DFT results

With DFT-r2SCAN, we obtain for boron-site gallium in tetragonal Ag2AlBS4 in #82 (1 of 5 replaced) a lattice parameter a of 5.616 Å, a c-axis length of 9.712 Å, a ⟨dNN⟩ (dopant site, 4-fold coordination) of 2.261 Å and a per-atom volume change ΔV/V0 of 2.698 %.